Calculated properties

PbHgS₂ (#123) was studied in PET-MAD-S 1.6 (machine-learned potential), where its bulk modulus equals 62 GPa.